Simulation summary

Q: What does r2SCAN+rVV10 give for substitutional selenium on the tungsten sublattice of an unsupported 2H-WSe2 monolayer at 2% tensile biaxial strain (remark: not checked against measurements)?
A: The formation energy when neutral (from solid Se and bcc W) is 4.37 eV, the E_form of the neutral defect, W-rich is 5.16 eV and the E_form of the neutral defect, Se-rich is 2.78 eV.

Q: What does r2SCAN+rVV10 give for a P atom (bonded to 3 H, and to Al of the surface) of intact adsorbed PH3 on bare Al(111) (coverage 0.91 per nm²)?
A: The P–H bond length is 1.41 Å, the P–Al(surf) bond length is 2.52 Å and the vertical offset Δz from the highest non-H atom of the pre-adsorption surface is 2.7 Å.

Q: What does ωB97M-V//ωB97X-D3(BJ) give for the gas-phase dissociative ionization e⁻ + In(EtCp)Me2 → InMe2⁺ + EtCp + 2 e⁻ (remark: not checked against measurements)?
A: The thermochemical reaction threshold ΔE(0 K) is 8.36 eV.

Task: estimate the PBEsol + Boltzmann transport result for V3B4 (Immm) (remark: the same calculation in r2SCAN missed its lab check).
Answer: phonon-limited electrical resistivity along a at 673 K 23.1 μΩ-cm, electrical resistivity due to phonon scattering at 673 K, current along b 30.1 μΩ-cm, phonon-limited electrical resistivity along c at 673 K 28.6 μΩ-cm and phonon-limited electrical resistivity at 673 K, averaged over directions 26.9 μΩ-cm

Q: What does r2SCAN give for a pair made of a substitutional oxygen impurity at the carbon site and the fluorine interstitial in 4H-SiC (in its lowest form at each charge) (remark: not checked against measurements)?
A: The relaxation volume in charge state +1 with the Fermi level at the valence band maximum is 9.7 Å³, the relaxation volume in charge state +1 with the Fermi level at the conduction band minimum is 10.1 Å³, the gradient of formation energy against tensile biaxial strain, (001) plane, charge +1, p-type limit (E_F at VBM) is -270 meV/%, the rate of change of the formation energy with uniaxial-stress tensile strain along [100], q = +1, Fermi energy at the valence band edge, lowest value over orientations is -157 meV/% and the formation energy change per unit tensile strain under [100] uniaxial stress, highest value over orientations, q = +1, E_F at the valence band maximum is -9 meV/%.

Task: estimate the HSE06 result for Ir on Zn's site in wurtzite ZnO (P63mc).
Answer: Ir–O nearest-neighbour bond length for charge +3 1.83 Å, off-center displacement of Ir (charge state +3) 0.32 Å, Ir–O nearest-neighbour bond length for charge +2 1.92 Å, off-center displacement of Ir (charge state +2) 0.35 Å, Ir–O nearest-neighbour bond length for charge +1 2.01 Å and off-center displacement of Ir (charge state +1) 0.31 Å

Task: estimate the r2SCAN result for an O vacancy in a stack of monoclinic HfO2(001) between TaN(001) electrodes (4.6 Å from the electrode's outer plane at interface 2, in the monoclinic HfO2, at a site bonded to 3 Hf, 7.5×10¹³ per cm²) (remark: one site in one model).
Answer: defect charge state with E_F aligned to the electrode Fermi level 0.00 e and smallest Hf-Hf separation across the vacancy 3.53 Å

Task: estimate the PBE0-D3(BJ)//ωB97X-D3(BJ) result for Cl⁺ fragment ion production via e⁻ + IrCl2(NH2) → IrCl(NH2) + Cl⁺ + 2e⁻ in the gas phase (remark: not checked against measurements; includes a large, rough spin-orbit shift; a ground state's spin is unsure).
Answer: thermochemical reaction threshold ΔE(0 K) 16.22 eV

Task: estimate the transition-state theory on optB88-vdW//r2SCAN+rVV10 result for the reaction SiMe2(NMe2)2 → C6H17N2Si* + H* (by C-H scission; SiMe2(NMe2)2 = bis(dimethylamino)dimethylsilane) on bare C54-TiSi2(001) (1.57 nm² cell, gas at 10 Pa) (remark: r2SCAN+rVV10 missed its lab check on sticking probabilities; the slab has a lower form).
Answer: Arrhenius activation energy referenced to the adsorbed state at 250 °C 0.81 eV, common logarithm of the forward reaction rate coefficient (per second, from the adsorbed state) at 250 °C 4.2 and log10 γ (γ = reaction probability per collision) at 250 °C -3.6

Task: estimate the r2SCAN+rVV10 result for the reaction Ge2H6(g) → GeH3* + GeH3* (dissociative adsorption; GeH3 goes to the Sn atom and GeH3 to the Ge atom) at the two atoms of one dimer (bare Ge and bare Sn) on otherwise H-passivated Ge(001)-2×1 surface (2.56 nm² cell) (remark: not checked against measurements; other bonds change too; the product isn't quite the equation's).
Answer: E_rxn (product vs. separated reactants) -0.47 eV

Task: estimate the HSE06 on r2SCAN+rVV10 geometries result for HfO2, polar orthorhombic phase (Pca21) ((101) film at 0% biaxial strain, uniform polarization reversal with the polar and spacer layers swapping roles).
Answer: calculated electronic band gap (at the transition state) 6.5 eV

Q: What does LC-ωPBE-D3(BJ)/SMD//B3LYP-D4 with no outer waters give for the aqueous conversion of [GeCl3(OH)2]⁻ (trigonal bipyramidal, singlet) to [GeCl3(OH)2(H2O)]⁻ (octahedral, singlet) (balanced by liquid water) (remark: not checked against measurements)?
A: The standard Gibbs free energy change at 25 °C is 33.6 kJ/mol.

Q: What does r2SCAN ΔSCF on r2SCAN+rVV10 geometries give for a surface W atom (bonded to 10 W, and to 2 Cl of the adsorbate; 0.1 Å above the adsorbate-free surface's top heavy atom) beside the adsorbed product of the step MoCl3* → MoCl2* + Cl* (earlier: MoCl5 dissociates at its bond to Cl, then the fragment gives Cl to the face) on bare W(110) surface (coverage 0.88 per nm²) (remark: its lab check passed, but had no case like this; one Cl had left the Mo atom beforehand, which the equation doesn't show; the product may have lower forms)?
A: The tungsten 4f7/2 electron binding energy below the Fermi level after calibration against a single experimental peak is 31.48 eV, the W 4f7/2 core-level shift with respect to the substrate line is 0.09 eV, the W 4f7/2 CLS in the initial-state approximation, relative to the substrate peak is 0.34 eV and the screening component of the substrate-referenced tungsten 4f7/2 binding-energy shift is -0.25 eV.

Task: estimate the optB88-vdW//r2SCAN+rVV10 result for Mo(CO)6 adsorbed on Cu2O(100) with 5.6 bridging OH/nm² (model of native copper oxide) (1.43 nm² cell) (remark: not checked against measurements).
Answer: adsorption energy of the intact molecule, negative when bound -0.58 eV

Q: What does LAK on r2SCAN geometries give for a Zn atom (bonded to 4 O; 2.56 Å from the defect) at interstitial H (charge +1; as a hydroxyl; nearest metals Ga at 2.5 Å, Zn at 2.6 Å, In at 2.7 Å, Zn at 2.8 Å and In at 3.0 Å) in amorphous oxide with a metal composition of In:Ga:Zn = 2:1:1 (remark: such values missed their lab check; a learned potential made the glass; includes a lasting rearrangement of the glass)?
A: The ⁶⁷Zn quadrupole coupling constant (C_Q) is 32.1 MHz.

Task: estimate the transition-state theory on HSE06-D3(BJ)//r2SCAN+rVV10 result for the reaction MoCl5 → MoCl4* + Cl* at a full inhibitor layer of bis(dimethylamino)dimethylsilane (bound by SiMe2(NMe2)2 + H* → SiC4H12N* + C2H7N; 2.3 per nm²) on hydroxylated m-ZrO2(-111) surface (4.5 bridging OH/nm²) (1.33 nm² cell, gas at 10 Pa) (remark: not checked against measurements; from a constrained structure, not a true saddle; the reference layer relaxed to a lower form; with estimated vibrations).
Answer: common logarithm of the forward reaction rate coefficient (per second, from the adsorbed state) at 400 °C -15.8

Task: estimate the r2SCAN result for complex of one Al atom on an Mo site and one Mo vacancy in Al8Mo3 (C2/m) (cell with β = 101°) (remark: not checked against measurements; a lower path may exist; uses lower magnetic states in which it wasn't relaxed; an unusually large prefactor, for which the harmonic approximation is untested).
Answer: Vineyard attempt frequency along a 13000 THz

Q: What does HSE06 on r2SCAN geometries give for H interstitial at a threading edge dislocation in GaN (P63mc) (Burgers vector 1/3⟨11-20⟩, line along [0001], glide plane (1-100), core structure: 5/7 ring, one defect per 10.4 Å of line) (remark: not checked against measurements)?
A: The most stable charge state at the dislocation core with the Fermi level 51% of the way up the gap is 0.00 e, the ground-state charge of the defect in bulk material away from the dislocation, Fermi level 51% of the gap above the valence band edge is 1 e, the (0/-1) transition level above the bulk valence band maximum for the defect at the dislocation core is 2.11 eV and the (+1/-1) transition level above the bulk valence band maximum for the defect in bulk material is 2.83 eV.

Task: estimate the r2SCAN + transition-state theory with a kT/h prefactor result for an O vacancy near the interface of amorphous HfO2 on amorphous In3GaZn2O8 (0.5 Å into the amorphous In3GaZn2O8 from interface 1, total charge +2, reaction: H in the O vacancy + H on a nearby anion → the vacancy + H2) (remark: one path at one site in one model; the reactants have a lower arrangement; not checked against measurements).
Answer: log10 of the zero-point-energy-corrected forward reaction frequency in Hz (s⁻¹) at 125 °C 4.5 and log10 of the zero-point-energy-corrected forward reaction frequency in Hz (s⁻¹) at 400 °C 8.2

Task: estimate the r2SCAN+rVV10 result for the band of the antisymmetric Si-H stretch of SiH2 bonded to C and Ge (one mode per cell) at the reacting site after the step SiH3CH3(g) → SiH2CH3* + H* (at neighbouring atoms of two dimers in one row (bare Ge and bare Ge)) on clean Si(001)-(2×1) surface (2.4 nm² cell) (remark: the product may have lower forms).
Answer: ω_harm 2215 1/cm, 0→1 transition wavenumber (Morse oscillator estimate) 2137 1/cm and harmonic frequency with H replaced by D 1600 1/cm

Q: What does HSE06-D3(BJ)//r2SCAN+rVV10 give for the reaction MoCl5 → MoCl4* + Cl* at a full inhibitor layer of hexafluoroacetylacetone (enol) (bound by Hhfac + OH* → C5HO2F6* + H2O; 2.7 per nm²) on a-Al2O3 slab with 7.2 surface OH per nm² (1.11 nm² cell) (remark: not checked against measurements; an unconfirmed saddle; one patch of a glass that a learned potential made; the slab has a lower form)?
A: The apparent barrier (transition state vs. separated reactants) is 1.61 eV, the activation energy from the adsorbed state is 2.07 eV and the transition-state energy difference between the inhibited and uninhibited surfaces (inhibited − uninhibited, each at its best site) is 3.57 eV.

Q: What does r2SCAN+rVV10//rev-vdW-DF2 give for loss of one H from SiH3OC(CH3)(CHC(CH3)(O))* to form SiH2OC(CH3)(CHC(CH3)(O))* and H* on mixed Ni/Si-terminated NiSi(111) (remark: the same calculation in rev-vdW-DF2 missed its lab check; a lower, chelated state may have been missed; the barrier may be too low, as DFT didn't follow the whole path)?
A: The energy barrier for the surface reaction from the adsorbed initial state is 0.06 eV.

Q: What does r2SCAN+rVV10//rev-vdW-DF2 give for the formation of Ta(CH3OH)(CH3O)2(NH2)* from Ta(CH3O)3(NH3)* on the N-terminated (10-11) facet of ε-phase TaN (remark: the same calculation in rev-vdW-DF2 missed its lab check; the barrier may be too low, as DFT didn't follow the whole path)?
A: The energy barrier for the surface reaction from the adsorbed initial state is 1.35 eV.

Q: What does PBEsol ΔSCF on r2SCAN+rVV10 geometries give for a C atom (bonded to H, C and N, and to Ti of the surface; one of 2 alike) of intact adsorbed pyridine on clean TiN(100) slab (coverage 0.86 per nm²) (remark: not checked against measurements)?
A: The core-level C 1s binding-energy shift (relative to C bonded to H, N and C in gaseous pyridine, after adding the adsorbate-free surface's work function) is -3.45 eV.

Q: What does r2SCAN on HSE06 geometries give for a pair made of a substitutional nitrogen impurity at the oxygen site and zinc on the gallium site in InGaZnO4 (P2/m) (Ga and Zn ordered in rows, charge +1, spin 1/2, on the O site with 2 Ga and 2 Zn at a mean 1.99 Å, about Cs symmetry, nucleus: In with 6 O at 2.11 to 2.21 Å, 2.97 Å from the atom with the most spin) (remark: this charge is never the stable one)?
A: The indium-115 quadrupole coupling constant eQV_zz/h is 132 MHz and the integrated spin magnetization in the atom's Voronoi volume is -0.001 electrons.

Task: estimate the rev-vdW-DF2 result for the Cu(CH3C(O)CHC(CH2)O) fragment adsorbed on the (111) surface of copper.
Answer: shortest Cu(adsorbate)–Cu(surface) bond length 2.34 Å, closest C(ads)–Cu(surf) contact 2.08 Å, closest O(ads)–Cu(surf) contact 2.12 Å, maximum C–C bond distance in the adsorbate 1.51 Å, d_max(Cu-O) within the adsorbate 2.13 Å and d_max(C-O) within the adsorbate 1.31 Å

Task: estimate the HSE06 on r2SCAN geometries result for an O atom (bonded to 2 Ga and 2 Zn; to 2 Ga and 1 Zn without the defect; 2.48 Å from the defect) at interstitial H (charge -1; as H on metal; nearest metals Ga at 1.7 Å, Zn at 1.8 Å, Ga at 2.2 Å, Ga at 2.6 Å and In at 3.5 Å) in amorphous oxide with a metal composition of In:Ga:Zn = 1:3:6 (remark: such values missed their lab check; a learned potential made the glass; usually not the lowest form at this charge).
Answer: ¹⁷O NMR quadrupolar coupling parameter C_Q 2.93 MHz

Q: What does HSE06 on r2SCAN+rVV10 geometries give for a 3-layer stack of H-MoTe2 in AbA BcB CaC stacking (sites lettered from the bottom, anions in capitals) (remark: not checked against measurements)?
A: The calculated electronic band gap is 1.4 eV.

Q: What does PBEsol on rescaled r2SCAN geometries give for a free-standing 0.91 nm thick (110) film of MoSi2 (I4/mmm) (4 atomic layers)?
A: The DOS at E_F is 0.333 states/(eV atom).

Task: estimate the LDA result for zinc blende ZnO with Sc on 4.17% of the cation sites and compensating vacancies on 2.08% of the cation sites (stress-free, one quasi-random Zn45Sc2O48 cell).
Answer: a-axis length 4.502 Å

Q: What does LDA give for Zn and Hf co-doped wurtzite Al0.75Sc0.25N (2.08% and 2.08% of cation sites, respectively) (stress-free, one quasi-random Al34Sc12HfZnN48 cell, single domain) (remark: not checked against measurements)?
A: The piezoelectric tensor component e33 is 2.48 C/m², the piezoelectric tensor component e31 is -0.76 C/m², the piezoelectric tensor component e15 is -0.31 C/m² and the piezoelectric stress constant e31,f of a clamped thin film is -2.26 C/m².

Task: estimate the HSE06 (partly with r2SCAN force constants) + T-matrix result for substitutional tin in C (Fd-3m) (neutral) (remark: not checked against measurements; from a small supercell, whose images affect the defect strongly).
Answer: phonon frequency at the scattering resonance 6.5 THz